Formula, Symmetry, System, Method, Remark, Result, observed
SnGeCr₂Te₆, -, 2D slab, DFT (PBE), -, hole mass (harmonic mean over directions) 0.187 m_e; largest spin moment on one atom 2.860 μB, -
cubic perovskite BaMoO3, Pm-3m, -, DFT (PBEsol), -, density of states within about 0.4 eV of the Fermi level 0.365 states/eV per atom, -
Co₃NiSi₈, "Cmmm, No. 65", "neutral V(Co) defect (site 2 of 2), 24-atom cell, from the pure elements", DFT (LDA), doubtful: it includes the strain energy of another functional's geometry, formation energy 3.11 eV, -
Ta, Im-3m, "(110) surface, 21.1 Å film", DFT (PBE), -, density of states within about 0.2 eV of the Fermi level 1.333 states/eV per atom, -
(11-20)-oriented ordered Rb₀.₅K₀.₅Cl surface, "R-3m, No. 166", 6.8 Å film, DFT (PBEsol), -, mean distance to the nearest neighbour 3.109 Å; distance between the film's outermost nuclei 4.516 Å; shortest distance between two atoms 3.059 Å, -
CoNiSnSi, "P4mm, No. 99", -, DFT (PBEsol), -, mean Fermi velocity 3.402 10⁵ m/s, -
(010)-oriented LiNO₂ surface, "Imm2, No. 44", 12.9 Å film, DFT (PBEsol), -, ionization potential 7.00 eV, -
WHfSe₄, "Cm, No. 8", "2D slab, 1 layer", DFT (LDA), -, work function 5.83 eV, -
rocksalt InP, "Fm-3m, No. 225", "O(P) defect, 1 in 16", RPBE, doubtful: it includes the strain energy of another functional's geometry, substitution energy -2.18 eV, -
LaPd2Ge2, I4/mmm, -, DFT (r2SCAN), -, density of states within about 0.4 eV of the Fermi level 0.533 states/eV per atom, -
PtSn4, Ccce, "(001) surface, 13.1 Å film", LDA (VWN), -, density of states within about 0.2 eV of the Fermi level 0.493 states/eV per atom, -
(110)-oriented Ti₂CuAl surface, "Pmmm, No. 47", 4.6 Å film, DFT (PBEsol), -, density of states within about 0.2 eV of the Fermi level 1.360 states/eV per atom, -
Ti2CrSi6, C222, "(001) surface, 12.9 Å film", DFT (PBE), doubtful, work function 3.58 eV, -
(010)-oriented ZrPtSi₂ surface, "Pmc2₁, No. 26", 13.9 Å film, DFT (PBEsol), -, work function 3.07 eV, -
Al₂PBi, "R-3m, No. 166", "Hf(Al) defect, under -1.2% of biaxial strain in the (0001) plane, 5.56% Hf", DFT (PBEsol), -, density of states within about 0.4 eV of the Fermi level 0.420 states/eV per atom, -
(11-20)-oriented LiGaTe₂ surface, "R3m, No. 160", 6.5 Å film, DFT (PBEsol), -, ionization potential 5.41 eV, -
GaSn, -, "(100) film, about 11 Å thick, with Si for the outermost Sn", DFT (PBE), -, work function 4.35 eV, -
alpha-SnO, P4/nmm, -, PBE+D3(BJ), -, lattice constant a 3.838 Å; lattice constant c 4.746 Å, "a = 3.79, c = 4.83 Å (romarchite)"
(11-20)-oriented Sc₃C₂F surface, "P-3m1, No. 164", 5.0 Å film, hybrid DFT (HSE06), -, computed smallest direct gap 0.974 eV, -
MnBiSbTe₄, "R3m, No. 160", -, PBE+D3(BJ), -, net magnetic moment 0.71 μB per atom, -
RhCo, R-3m, "(11-20) surface, 7.8 Å film", DFT (PBEsol), -, density of states within about 0.2 eV of the Fermi level 1.525 states/eV per atom; spin polarisation near the Fermi level -21.03 %; largest spin moment on one atom 1.903 μB, -
Mg₃Zn₂Cd₃S₈, "Pm, No. 6", -, DFT (r2SCAN), doubtful: it includes the strain energy of another functional's geometry, energy of mixing from Mg3Zn5S8 and Mg3Cd5S8 in the Pm structure 6.733 meV/atom, -
AlBAs₂, "P-4m2, No. 115", "neutral As(Al) defect, 32-atom cell", HSEsol, -, computed widest gap near the Fermi level 0.329 eV; computed gap between filled and empty levels 0.188 eV, -
MoRuN₂, "P6₃/mmc, No. 194", -, PET-OMAD-S (machine-learned potential), without LO-TO splitting, highest zone-center phonon frequency 585 cm⁻¹, -
(110)-oriented Heusler TiCo₂Mn surface, "Fm-3m, No. 225", 8.3 Å film, PW91, doubtful: it includes the strain energy of another functional's geometry, surface energy 2.16 J/m², -
(111)-oriented cubic Ag₂O surface, "Pn-3m, No. 224", 5.4 Å film, DFT (LDA), -, ionization potential 5.70 eV, -
Ag₂P₂Te₅S, "C2, No. 5", -, DFT (PBE), doubtful: the cell and its end members may not have kept one structure, energy of mixing from AgPS3 and AgPTe3 in the C2/m structure -2.373 meV/atom, -
(110)-oriented Ni₃Cd₂Sn₂ surface, "C2/m, No. 12", 11.6 Å film, DFT (PBE), -, mean distance to the nearest neighbour 2.572 Å; distance between the film's outermost nuclei 10.76 Å; shortest distance between two atoms 2.520 Å, -
CuAu-type NaBi, -, -, AM05, -, volume 28.5 Å³ per atom, -
ZrN, "P6₃/mmc, No. 194", "neutral V(Zr) defect, 36-atom cell", DFT (PBEsol), -, mean outward shift of the defect site's first shell of neighbours 0.104 Å; largest shift of a host atom 0.106 Å, -
ScGe₂SbSe₅, "P3m1, No. 156", -, PET-OMat-S (machine-learned potential), doubtful: it includes the strain energy of another functional's geometry, formation energy -0.62 eV per atom, -
BAl₃P₂As₂, "P3m1, No. 156", "Pb(B) defect, 1 in 4", DFT (r2SCAN), -, computed gap between filled and empty levels 0.000 eV, -